Calculated properties

## O2Si (I-43m, no. 217)
r2SCAN meta-GGA results
nearest-neighbour Si–O distance: 1.61 angstrom

## S3ScY (Pnma, no. 62)
r2SCAN meta-GGA results
nearest-neighbour Sc–S distance: 2.53 angstrom
nearest-neighbour Y–S distance: 2.73 angstrom

## Cu3Zn(OH)6Cl2 (R-3m)
r2SCAN meta-GGA results
nearest-neighbour O–H distance: 0.98 angstrom
nearest-neighbour Cu–O distance: 1.98 angstrom
nearest-neighbour H–Cl distance: 2.10 angstrom
nearest-neighbour Zn–O distance: 2.11 angstrom

## GeMnO5Pr (P-1, no. 2)
r2SCAN+U results
nearest-neighbour Ge–O distance: 1.74 angstrom
nearest-neighbour Mn–O distance: 1.87 angstrom
nearest-neighbour Pr–O distance: 2.36 angstrom

## La3O6Sc (R-3, no. 148)
r2SCAN meta-GGA results
nearest-neighbour Sc–O distance: 2.14 angstrom
nearest-neighbour La–O distance: 2.38 angstrom

## CuHo3S7Si (P6_3, no. 173)
r2SCAN meta-GGA results
nearest-neighbour Si–S distance: 2.10 angstrom
nearest-neighbour Cu–S distance: 2.22 angstrom
nearest-neighbour Ho–S distance: 2.74 angstrom

## F2MoO2 (Cmcm, no. 63)
r2SCAN+rVV10 results
nearest-neighbour Mo–O distance: 1.71 angstrom
nearest-neighbour Mo–F distance: 1.85 angstrom

## B2H8Sr (Pbcn, no. 60)
r2SCAN meta-GGA results
nearest-neighbour B–H distance: 1.22 angstrom
nearest-neighbour Sr–H distance: 2.50 angstrom

## Cu2HK3O14P4 (P-1, no. 2)
r2SCAN meta-GGA results
nearest-neighbour H–O distance: 1.20 angstrom
nearest-neighbour P–O distance: 1.50 angstrom
nearest-neighbour Cu–O distance: 1.94 angstrom
nearest-neighbour K–O distance: 2.71 angstrom

## Ba3NaO6Ru (R-3c, no. 167)
r2SCAN meta-GGA results
nearest-neighbour Ru–O distance: 1.99 angstrom
nearest-neighbour Na–O distance: 2.41 angstrom
nearest-neighbour Ba–O distance: 2.71 angstrom

## Zr5ZnSn3 (P63/mcm)
r2SCAN meta-GGA results
nearest-neighbour Zr–Zn distance: 2.74 angstrom
NN Zr–Zr separation: 2.94 angstrom
nearest-neighbour Zr–Sn distance: 2.96 angstrom

## UBC (Cmcm)
r2SCAN meta-GGA results
nearest-neighbour B–C distance: 1.57 angstrom
nearest-neighbour U–C distance: 2.35 angstrom